Calculated properties

Crystal	Symmetry	Case	Theory	Remark	E_f [eV/atom]
WTi3Mo2C6	C2/m	-	DFT (PBEsol)	-	-0.54
Ni3Pd3InSn	Pm	-	DFT (PBEsol)	-	-0.29
Rh3Cu4	I4/mmm	-	r2SCAN meta-GGA	-	0.05
ScTiCo2	Fm-3m	-	MACE-MPA-0 (machine-learned potential)	-	-0.35
Ga5Al3Se5S3	P3m1	-	PBEsol+D3(BJ)	doubtful: it includes the strain energy of another functional's geometry	-0.63
GeSb2Te4 (GST-124)	Pbam	nanosheet, 1-layer	rev-vdW-DF2	-	0.10
InLaSe3	P21/m	-	HSE06 hybrid DFT	-	-1.40
1T-TiSSe	P3m1	-	r2SCAN+D3(BJ)	-	-1.45